Simulation summary

ScPtGa₅ in No. 123 was studied in the learned potential PET-MAD, at its own relaxed structure and not DFT's, where its volume after relaxation with a machine-learning potential only equals 17.33 Å³ per atom, its MLIP formation energy of the MLIP-relaxed structure equals -0.573 eV/atom and its energy above hull after MLIP-only relaxation equals -5 meV atom⁻¹.
Within a learned potential, which relaxed it where DFT didn't, Pt₂PdSi in No. 63 is found to have a volume after relaxation with a machine-learning potential only of 14.09 Å³ per atom, a MLIP formation energy of the MLIP-relaxed structure of -0.528 eV/atom and an energy above hull after MLIP-only relaxation of 27 meV atom⁻¹.
SrPdPH in No. 187 was studied in a learned potential, which relaxed it where DFT didn't, where its volume after relaxation with a machine-learning potential only equals 15.79 Å³ per atom, its MLIP formation energy of the MLIP-relaxed structure equals -0.690 eV/atom and its energy above hull after MLIP-only relaxation equals 138 meV atom⁻¹.
Within a learned potential, which relaxed it where DFT didn't, CaLa₂Sb₂Te₃ in No. 139 is found to have a volume after relaxation with a machine-learning potential only of 31.13 Å³ per atom, a MLIP formation energy of the MLIP-relaxed structure of -1.517 eV/atom and an energy above hull after MLIP-only relaxation of 64 meV atom⁻¹.
Rh₄Pt₃SbAs₃ in No. 187 was studied in the learned potential PET-MAD, at its own relaxed structure and not DFT's, where its volume after relaxation with a machine-learning potential only equals 15.92 Å³ per atom, its MLIP formation energy of the MLIP-relaxed structure equals -0.294 eV/atom and its energy above hull after MLIP-only relaxation equals 149 meV atom⁻¹.
La2YGa2 in P4/mbm was studied in a learned potential, which relaxed it where DFT didn't, where its volume after relaxation with a machine-learning potential only equals 28.28 Å³ per atom, its MLIP formation energy of the MLIP-relaxed structure equals -0.559 eV/atom and its energy above hull after MLIP-only relaxation equals 13 meV atom⁻¹.
Within a learned potential, which relaxed it where DFT didn't, Lu3ScPb2Te2 in P4/mmm is found to have a volume after relaxation with a machine-learning potential only of 27.21 Å³ per atom, a MLIP formation energy of the MLIP-relaxed structure of -0.966 eV/atom and an energy above hull after MLIP-only relaxation of 41 meV atom⁻¹.
CsRh₂BiTe in No. 129 was studied in a learned potential, which relaxed it where DFT didn't, where its volume after relaxation with a machine-learning potential only equals 27.20 Å³ per atom, its MLIP formation energy of the MLIP-relaxed structure equals -0.376 eV/atom and its energy above hull after MLIP-only relaxation equals 144 meV atom⁻¹.
BaGa₃Ge₃Te₂ in No. 38 was studied in a learned potential, which relaxed it where DFT didn't, where its volume after relaxation with a machine-learning potential only equals 27.35 Å³ per atom, its MLIP formation energy of the MLIP-relaxed structure equals -0.462 eV/atom and its energy above hull after MLIP-only relaxation equals 109 meV atom⁻¹.
Nb₂CuBe₃ in No. 166 was studied in a learned potential, which relaxed it where DFT didn't, where its volume after relaxation with a machine-learning potential only equals 11.95 Å³ per atom, its MLIP formation energy of the MLIP-relaxed structure equals -0.125 eV/atom and its energy above hull after MLIP-only relaxation equals 40 meV atom⁻¹.
Within a learned potential, which relaxed it where DFT didn't, NaPtB in No. 198 is found to have a volume after relaxation with a machine-learning potential only of 15.82 Å³ per atom, a MLIP formation energy of the MLIP-relaxed structure of -0.043 eV/atom and an energy above hull after MLIP-only relaxation of 201 meV atom⁻¹.
BaTiWO6 in P312 was studied in the learned potential PET-MAD, at its own relaxed structure and not DFT's, where its volume after relaxation with a machine-learning potential only equals 14.81 Å³ per atom, its MLIP formation energy of the MLIP-relaxed structure equals -3.002 eV/atom and its energy above hull after MLIP-only relaxation equals 39 meV atom⁻¹.